{"compound": "Ta5Mn2", "space_group": "C2/m", "method": "PBEsol", "remark": "without LO-TO splitting", "highest phonon wavenumber at q = 0 (without LO–TO splitting) [cm^-1]": 251}
{"compound": "Zn3N2", "space_group": "P6_3/mmc", "method": "PBEsol", "theoretical density [g/cc]": 6.424, "mean nearest-neighbour (NN) spacing [Å]": 2.017, "cell parameter a [Å]": 3.362, "lattice constant c [Å]": 11.84, "average distance from the Zn site to its first coordination shell [Å]": 2.073, "observed": "Zn3N2 (cubic D5_3 type, Ia-3): density 6.22 g/cm³"}
{"compound": "Mg2La2Sb2P", "space_group": "I4/mmm", "method": "PBEsol", "D(E) averaged from about 0.2 eV below to about 0.2 eV above EF [states/eV per atom]": 0.360, "isotropic shear modulus μ (Hill approximation) [GPa]": 35.55, "Hill-averaged Young's modulus [GPa]": 88.36, "C11 [GPa]": 122.4, "C12 [GPa]": 35.45, "C13 [GPa]": 20.12}
{"compound": "Ba2AuO2Br", "space_group": "R-3m", "method": "SCAN", "average volume per atom [Å³ per atom]": 26.9}
{"compound": "TiMoCo6", "space_group": "P-6m2", "system": "at 8 GPa", "method": "EAM (force field)", "average volume per atom [Å³ per atom]": 11.8}
{"compound": "MgCd4Zn2Te7", "space_group": "Imm2", "system": "-2% uniaxial strain along [100]", "method": "r2SCAN", "CBM effective mass [m_0]": 0.11}
{"compound": "TaNb9", "space_group": "P4/mmm", "system": "+2% biaxial strain in the (001) plane", "method": "MACE-MPA-0 (machine-learned potential)", "average volume per atom [Å³ per atom]": 18.6}
{"compound": "ordered Al0.75Ga0.25O", "space_group": "C2", "system": "-1% biaxial strain in the (001) plane", "method": "LDA", "remark": "doubtful", "CBM effective mass [m_0]": 0.91}
{"compound": "Pt16BiAs", "space_group": "C2/m", "method": "PBEsol", "remark": "without LO-TO splitting", "highest phonon wavenumber at q = 0 (without LO–TO splitting) [cm^-1]": 183}
{"compound": "ZrRuFeGe", "space_group": "F-43m", "method": "PBEsol", "extinction coefficient k at 193 nm": 2.349}
{"compound": "Cu2InNiF8", "space_group": "Cmmm", "method": "HSE06", "largest on-site spin moment [Bohr magnetons]": 1.796}
{"compound": "fluorite-type NiSi2", "method": "r2SCAN", "B0 [GPa]": 162}
{"compound": "Pb3SnSe2Te2", "space_group": "P4/mmm", "system": "+1.5% uniaxial strain along [110]", "method": "PBEsol", "average volume per atom [Å³ per atom]": 30.8}
{"compound": "Sc2TaNbN4O2", "space_group": "Pm", "method": "r2SCAN", "average volume per atom [Å³ per atom]": 12.1}
{"compound": "Nb6Co7 mu phase", "system": "at 5 GPa", "method": "r2SCAN", "magnetization M [μ_B/atom]": 0.63}
{"compound": "FeCo3", "space_group": "P4/mmm", "method": "PBEsol+SOC", "remark": "not the ground state", "D(E) averaged from about 0.4 eV below to about 0.4 eV above EF [states/eV per atom]": 1.598, "largest on-site spin moment [Bohr magnetons]": 2.387, "max. abs. orbital moment on a single atom [Bohr magnetons]": 0.067}